Calculated properties

When Si substituting for P at the P core of a 30° Shockley partial in cubic AlP (F-43m) (Burgers vector 1/6⟨112⟩, line along ⟨110⟩, glide plane (111), core structure: glide set, with its core atoms paired along the line, one defect per 15.5 Å of line) is calculated with r2SCAN, the distance from Si to its nearest atom (in the bulk, charge -1) is 2.38 Å and the Löwdin charge of Si (in the bulk, charge -1) is -0.44 e. We ran r2SCAN on Si_Ga at the P core of the 30° Shockley partial dislocation in cubic GaP (F-43m) (Burgers vector 1/6⟨112⟩, line along ⟨110⟩, glide plane (111), core structure: glide set, with its core atoms paired along the line, one defect per 15.4 Å of line) and found that its distance from Si to its nearest atom (in the bulk, charge +1) is 2.29 Å and its Löwdin charge of Si (in the bulk, charge +1) is 0.47 e.